- monoclinic Al1 Au1 Cl4 in C2/m, at 3 GPa: GLLB-SC calculated E_g^dir 3.312 eV
- Fe1 Se2 Te2 V1, freestanding sheet, keeping the FeVS2Te2 lattice: MS2 (remark: doubtful) work function φ 4.3 eV
- orthorhombic Au1 Cu1 Sn8 in C222, (001) biaxial strain, ε_∥ = +1%, ε_⊥ = 0: DFT-PBE (remark: doubtful) mean in-plane stress (negative in compression) 1.149 GPa
- Si5GeP8 in Pm, +3% biaxial strain in the (010) plane: DFT-PBE largest Ge–ligand distance in the first coordination shell 2.435 Å, (010) out-of-plane strain -0.883 %
- monoclinic Co1 Pd3 Si4 in Pm, (001) plane strained biaxially by +1.2%: DFT-PBE calculated VBM–CBM gap 0.0 eV
- trigonal Cu1 I1 Lu1 N1 in P3m1: PET-OMat-S+D3(BJ) (machine-learned potential) formation energy from the elements -0.9 eV atom⁻¹
- cubic Cs1 F3 Mg1 in Pm-3m, (001) plane strained biaxially by +0.8%: DFT-PBEsol volume 15 A^3/atom
- trigonal Si5 Sn1 in P3m1, (0001) plane strained biaxially by +1.2%: DFT-PBEsol (remark: without LO-TO splitting) highest-frequency Γ mode without LO–TO splitting 480 cm⁻¹
- orthorhombic Al3 As1 P1 Sb1 in Imm2: PBE+D3 calculated E_g^dir 1.199 eV
- trigonal Al2 Ga1 N1 P2 in P3m1: DFT (r2SCAN) formation energy from the elements -0.5 eV atom⁻¹
- monoclinic Mg1 O8 W2 Zn1 in P2: DFT-PBE directional harmonic mean hole mass ⟨1/m_h*⟩⁻¹ 2.411 m₀
- Al2 S1 Se1, freestanding sheet: revPBE+D3(BJ) (remark: doubtful) valence band maximum below the vacuum level 6.0 eV
- MgHgZn2Te4 in Cm: DFT-PBEsol directional harmonic mean hole mass ⟨1/m_h*⟩⁻¹ 0.119 m₀
- orthorhombic Co1 Hf1 W1 in Fmmm: DFT-PBEsol volume 15 A^3/atom
- trigonal Al3 In1 N4 in P3m1, at 15 GPa: PBE+D3(BJ) average high-frequency dielectric constant 5.074, static refractive index n(0) averaged over directions 2.252
- Ga4O4TeSe in Cmmm: SevenNet-l3i5 (machine-learned potential) minimum optical phonon frequency ω_min at the Γ point (imaginary modes negative) -152.2 cm⁻¹